PBEsol run on GdCo2B2C(100) slab (space group No. 139), 7.0-Å-thick slab finished: surface formation energy = 2.46 J/m2
PBEsol run on HfTi2C (space group Cmmm), (100) surface, 11.4 Å film finished: surface formation energy = 2.06 J/m2
r2SCAN run on VHfTaC3(100) slab (space group No. 107), 9.4-Å-thick slab finished: surface formation energy = 3.18 J/m2
HSE06 run on Cd5ZnTe6 (space group P31m), (10-10) surface, 6.8 Å film finished: surface formation energy = 0.23 J/m2
r2SCAN+rVV10 run on LiVSe2(11-20) slab (space group No. 160), 16.8-Å-thick slab (remark: doubtful: it includes the strain energy of another functional's geometry) finished: surface formation energy = 0.94 J/m2
PBEsol run on Ca7Pd2Au2(010) slab (space group No. 44), 7.6-Å-thick slab finished: surface formation energy = 0.80 J/m2
PET-MAD-S 1.6 (machine-learned potential) run on LaRhGa (space group P4/nmm), (100) surface, 4.3 Å film finished: surface formation energy = 1.11 J/m2
vdW-DF-C09 run on Ti3TaSn2(10-10) slab (space group No. 164), 8.1-Å-thick slab (remark: doubtful: it includes the strain energy of another functional's geometry) finished: surface formation energy = 2.09 J/m2
r2SCAN run on HfZr3Pd2(110) slab (space group No. 99), 7.0-Å-thick slab finished: surface formation energy = 1.89 J/m2
HSE12s run on BaCaNi4Ge2(11-20) slab (space group No. 187), 4.1-Å-thick slab (remark: doubtful: it includes the strain energy of another functional's geometry) finished: surface formation energy = 1.08 J/m2
r2SCAN+D3(BJ)-ATM run on Ba2CuO4(001) slab (space group No. 139), 12.8-Å-thick slab finished: surface formation energy = 0.52 J/m2
SevenNet-l3i5 (machine-learned potential) run on MgTi3O6 (space group R-3), (11-20) surface, 5.2 Å film finished: surface formation energy = 1.09 J/m2
r2SCAN+rVV10 run on Sc2ZrNiAu2Al3(010) slab (space group No. 38), 18.7-Å-thick slab finished: surface formation energy = 1.96 J/m2
HSE06 run on NbW3Mo6(010) slab (space group No. 11), 6.7-Å-thick slab (remark: doubtful: it includes the strain energy of another functional's geometry) finished: surface formation energy = 3.48 J/m2
r2SCAN+rVV10 run on Hf2Mn3Ga(10-10) slab (space group No. 194), 12.7-Å-thick slab (remark: doubtful: it includes the strain energy of another functional's geometry) finished: surface formation energy = 1.77 J/m2
r2SCAN run on LaSnSe(100) slab (space group No. 129), 8.4-Å-thick slab finished: surface formation energy = 0.85 J/m2